Task: estimate the ωB97X-D3(BJ) result for gaseous AgI⁺ (doublet, cation of: silver monoiodide).
Answer: R_Ag–I 2.653 Å